Crystal, Space group, System, Functional, Remark, Formation energy E_f [eV]
hexagonal Ni2ScSi, P63/mmc, "neutral Ni-on-Si antisite defect (Ni_Si), 32-atom supercell, referenced to the pure elements", r2SCAN, -, 2.4
Y6ZnSe5, C2/m, "neutral Se vacancy (site 3 of 3), 36-atom cell, from the pure elements", BEEF-vdW, doubtful: it includes the strain energy of another functional's geometry, 4.1
tetragonal GaZn7La2, P-4m2, "neutral vacancy on the Zn sublattice (V_Zn) (site 4 of 5), 30-atom supercell, referenced to the pure elements", HSE06, doubtful: it includes the strain energy of another functional's geometry, 1.3
SnBiSbTe4, -, "neutral Sn-on-Sb antisite in a sheet, 28-atom cell, from the pure elements", r2SCAN+D3(BJ)-ATM, doubtful: it includes the strain energy of another functional's geometry, 0.0
trigonal ZnHg2Cd3S6, P3m1, "neutral vacancy on the Hg sublattice (V_Hg) (site 2 of 2), 48-atom supercell, referenced to the pure elements", AM05, doubtful: it includes the strain energy of another functional's geometry, 2.4
trigonal Al6RhIr3, P3m1, "neutral vacancy on the Al sublattice (V_Al) (site 5 of 6), 30-atom supercell, referenced to the pure elements", HSE06, doubtful: it includes the strain energy of another functional's geometry, 3.6
cubic BiAg4Sb, F-43m, "neutral Ag-on-Sb antisite defect (Ag_Sb), 48-atom supercell, referenced to the pure elements", AM05, doubtful: it includes the strain energy of another functional's geometry, 0.0
orthorhombic Pt2Ca2Ge, Fdd2, "neutral vacancy on the Ge sublattice (V_Ge), 30-atom supercell, referenced to the pure elements", r2SCAN, -, 2.3